Computed values

compound, symmetry, system, functional, remark, result
amorphous HfO2 film on amorphous SiO2, -, O atom (bonded to 4 Hf at 2.03 to 2.69 Å; 4.5 Å from the defect's centre; 5.3 Å into the amorphous HfO2 from the interface) at interstitial H (charge -1; 2.9 Å into the amorphous HfO2 from the interface) in a stack, HSE06, one small model of the interface; includes a wider rearrangement of the stack, "q_O (IAO, ground state) -0.81 e"
bare rutile SnO2(110), -, "ordered monolayer of the phosphonic acid C11H23O3P (R-PO(OH)2 → RPO3H* + H*, R = undec-10-enyl, H* on a surface anion), 2.33 molecules per nm², 1 per cell", rev-vdW-DF2, "sensitive to the slab's thickness; protons moved, so the layer isn't quite the equation's product", "number of gauche defects in the chains 0 per cell; average number of bonds anchoring the adsorbate to the surface 2 per molecule; avg. bond length, adsorbate O to substrate Sn 2.06 Å"
the gas-phase protolysis Sc(Me-amd)Cp2 + N2H4 → Sc(NH2NH)Cp2 + HMe-amd, -, "HMe-amd: N,N'-dimethylacetamidine, Me-amd: N,N'-dimethylacetamidinate", ωB97M-V//ωB97X-D3(BJ), -, Eckart transmission coefficient for the highest-energy transition state at 100 °C 1; Eckart transmission coefficient for the highest-energy transition state at 200 °C 1; Eckart transmission coefficient for the highest-energy transition state at 300 °C 1; Eckart transmission coefficient for the highest-energy transition state at 400 °C 1
ordered Hf0.5Zr0.5O2, "P-1, No. 2", "Be_{Zr} center, atomically ordered alloy, growth limit most favourable to defect formation, beryllium and zirconium chemical potentials of -4.85 and -9.04 eV, respectively, measured from the elements", r2SCAN with HSE06 band edges, not checked against measurements, "formation energy (charge +2, Fermi level at VBM) 2.31 eV; formation energy (charge +1, Fermi level at VBM) 3.04 eV; formation energy (charge -2, Fermi level at VBM) 6.97 eV; defect formation energy E^f for a mid-gap Fermi level 1.59 eV"
bare Pt(111), -, "Cl atom (bonded to Hf, and to Pt of the surface; one of 3 alike) of intact adsorbed HfCl4, coverage 0.94 per nm²", PBEsol ΔSCF on r2SCAN+rVV10 geometries, "its lab check passed, but had no case like this", "Cl 2p3/2 core-level binding energy (CLBE, Fermi-level reference, aligned to one measured peak) 198.09 eV"
α-cristobalite SiO2(101) with 4.9 single silanols per nm², -, "gain peak (mostly the C-C stretch of CH bonded to two C and Hf) in the infrared difference spectrum (after less before, reacting groups only, field normal to the surface, 20 cm-1 line width) of the step O-H* + HfCp2Me2 → O-Hf(C5H5)2Me* + CH4, 1.6 nm² cell", r2SCAN+rVV10, not checked against measurements; the product may have lower forms, "IR intensity increase ΔI per cell, as one line of the same peak height 1.3 km/mol"
"ZnTe:Cu (F-43m, N_Cu = 5.6×10²⁰ cm⁻³, 3.12% of Zn sites)", -, "neutral dopants in a periodic supercell, lattice constants fixed at the undoped r2SCAN+rVV10 values, without SOC", LAK on r2SCAN geometries, not checked against measurements, valence band edge shift due to doping (lowest split component) -0.483 eV; VBM spectral weight (lowest split component) 12 %; valence band edge shift due to doping (second split component from the bottom) 0.151 eV; spectral weight in the next-to-lowest level arising from valence band edge splitting 86 %
gas-phase reaction Mo(cyclo[CH2CHCHCHCHCHCH])(CO)2 + Si(OH)(OSiH3)3 → MoH(OSi(OSiH3)3)(cyclo[CH2CHCHCHCHCHCH])(CO)2, -, second reactant: a molecular model of a lone silanol; surface modeled: silica, r2SCAN-D4//ωB97X-D3(BJ), not checked against measurements; the path may end in a higher isomer of the product, ΔH of reaction at 298 K -84.5 kJ/mol
Co(CH2CHCH2)(CO)2 adsorbed on Co/Si-terminated CoSi2(110), -, -, optB88-vdW//rev-vdW-DF2, the same calculation in rev-vdW-DF2 missed its lab check, "E_form using solid Co and CH4, H2O and H2 gases as references 4.62 eV"
α-Al2O3, R-3c, "Tc on Al's site, net spin 1 μB at charge +3 and 2 μB at charge +2", DD-r2SCAN, -, configuration-coordinate difference ΔQ between the q = +3 and q = +2 equilibrium geometries 1.19 amu^½ Å; maximum atomic displacement between charge states +3 and +2 0.13 Å
SiH2Cl2* dissociation into SiH2Cl* and Cl* on Si-terminated NbSi2(10-12) with 16.9 preadsorbed Nb atoms per nm², -, 1.53 nm² of surface per periodic cell, optB88-vdW//rev-vdW-DF2, the same calculation in rev-vdW-DF2 missed its lab check on clean surfaces' barriers; the surface itself rearranges; an adsorbed state may be short-lived; it may split as it lands; the layer has a lower arrangement that the search missed; the layer is metastable; further bonds break past the saddle, activation energy from the adsorbed reactant 0.01 eV
adsorbed Cu(acac)2 → adsorbed Cu(CH3C(O)CHC(CH2)O)(acac) + adsorbed H on Al-terminated θ-CuAl2(001) pre-covered by CH3CH(CH2)CH3 at 2.7 nm⁻², -, "1.83 nm² cell, acac: acetylacetonate", optB88-vdW//rev-vdW-DF2, "the same calculation in rev-vdW-DF2 missed its lab check on clean surfaces' barriers; the surface itself rearranges; the layer rearranges into a higher form than its reference, and a lower one may exist; the search may have missed a lower arrangement of the layer; the clean surface was searched harder than the layer", "transition-state destabilization relative to the clean surface, both energies referenced to the gas (positive = less stable) -0.15 eV"
SiH(CH3)3 adsorbed on Ru(0001) precovered with 5.9 CH3 per nm², -, 1.02 nm² cell, rev-vdW-DF2, this method missed its lab check on clean surfaces; an adsorbed state may be short-lived, chemisorption or physisorption energy (negative if bound) -0.51 eV
gaseous Hf(GeH3)(NMe2)3, -, name: tris(dimethylamido)(germyl)hafnium, B2GP-PLYP-D3(BJ)//ωB97X-D3(BJ), not checked against measurements, VIE 8.22 eV; adiabatic ionization energy (AIE) 7.44 eV
monoclinic ZrO2, P21/c, "F on O's site next to Sr on Zr's site, charge 0, spin 1/2, on the O site with 3 Zr at a mean 2.09 Å, about C1 symmetry, nucleus: Sr with 1 F at 2.30 Å and 6 O at 2.32 to 2.48 Å, part of the defect, 2.38 Å from the atom with the most spin", PBEsol on HSE06 geometries, this charge is never the stable one, ⁸⁷Sr quadrupolar coupling constant CQ -63.2 MHz; net unpaired spin inside the atomic Voronoi polyhedron 0.018 electrons
wurtzite aluminum nitride, -, "Zn_{Al}-O_{N}, charge +1, spin 1/2, about Cs symmetry, nucleus: N with 3 Al at 1.86 to 1.90 Å and 1 Zn at 1.92 Å, 3.26 Å from the atom with the most spin, mean of 2 alike", HSE06, -, site-projected net spin of p character (PAW sphere) 0.071 electrons
unmodified rhodium (111), -, "ordered monolayer of the amine C6H7N (R-NH2 → RNH2*, R = phenyl), packing density 4.02 molecules/nm², 2 per supercell", BEEF-vdW on rev-vdW-DF2 geometries, not checked against measurements, SAM formation energy per molecule vs the unfunctionalized surface and gas-phase precursor (negative if exothermic) -0.62 eV; φ (uncoated substrate) 5.36 eV
amorphous InGaZnO_x (In/Ga/Zn molar ratio 3/2/1), -, "Ga atom (with a share of the trapped electrons; neighbours O at 1.88, 1.93 and 2.02 Å; nearest metal Zn at 2.65 Å; 1.6 Å from the defect) at an O vacancy (charge 0; the missing O was bonded to 1 In, 1 Ga and 1 Zn; nearest metals Zn at 1.6 Å, Ga at 1.6 Å, In at 2.2 Å, Ga at 3.2 Å and Ga at 3.7 Å)", LAK on r2SCAN geometries, such values missed their lab check; a learned potential made the glass, ⁷¹Ga NMR quadrupolar coupling parameter C_Q 18.4 MHz; asymmetry ηQ of the quadrupole coupling tensor 0.75
indium oxide (In2O3), "Ia-3, No. 206", "bixbyite (Ia-3), shear system (011)[11-1] with the other five stress components relaxed", r²SCAN, -, ΔV/V0 at shear strain γ = 21% -0.5 %; ΔV/V0 at shear strain γ = 24.5% -0.3 %; ΔV/V0 at shear strain γ = 28% 0.6 %
non-crystalline LaAlO3, -, "reaction Al-O + HCl → Al-Cl + H-O of one molecule with one Al-O bond, at one 1.74 Å bond picked for a low transition state and for a low product, with the attacked Al bonded to 4 O, and the leaving O to 2 Al and 1 La at angles of 121° and 143° to the bond", r2SCAN+rVV10, a learned potential made the glass; other bonds change too; the molecule splits at another bond first; the attacked bond doesn't fully break, ZPE correction to the reaction energy (from the gas-phase molecule and pristine glass) 0.12 eV
monoclinic arsenic triselenide, "P21/c, No. 14", "Er_{As} center, occupying the 4e lattice site, which has 3 selenium nearest neighbours at 2.42 Å on average, with atoms exchanged with the pure elemental phases", rev-vdW-DF2 with HSE06 band edges, a lower state may be missing; not converged with the cell's size; the guest's 4f shell is frozen; not checked against measurements, defect formation energy E^f for a mid-gap Fermi level -3.35 eV; stable charge state q at midgap EF 0.00 e
beta-silicon nitride, -, "Si_{N}-C_{N}, charge -1, spin 1/2, on the N site with 3 Si at a mean 1.73 Å and the N site with 3 Si at a mean 1.73 Å, about C1 symmetry, nucleus: Si with 3 N at 1.73 to 1.76 Å and 1 Si at 2.11 Å, with the most spin", HSE06, this charge is never the stable one; the isotropic part lacks core polarization, smallest-magnitude principal value of the ²⁹Si hyperfine tensor -87.6 MHz; ²⁹Si A-tensor principal component of second-largest magnitude -92.4 MHz; ²⁹Si principal hyperfine coupling constant of largest magnitude -127 MHz
diamond cubic silicon, -, "Se_{Si}-Bi_{Si}, charge +1, atom: Si with 3 Si at 2.35 Å and 1 Se at 2.41 Å, 2.4 Å from the defect", HSE06 ΔSCF on r2SCAN geometries, such values missed their lab check; one k-point can split like atoms by about 0.3 eV; the frozen core may make Si's shifts 10 to 20% too large, Si 2p core-level shift (CLS) referenced to the ideal bulk crystal 1.05 eV
rearranged F-containing amorphous HfO2 after replacement of 2.5 O/nm² with 2 F each, -, "reaction O(surface) + 2 HF(g) → 2 F(surface) + H2O(g), simulation cell with a 1.20 nm² cross-section parallel to the surface", RPBE//r2SCAN+rVV10, "not checked against measurements; a rebuilt layer, which a real surface needn't reach; one patch of a glass that a learned potential made; the slab may be too thin", mean differential reaction energy over the coverage step from 1.7 per nm² to this coverage -1.17 eV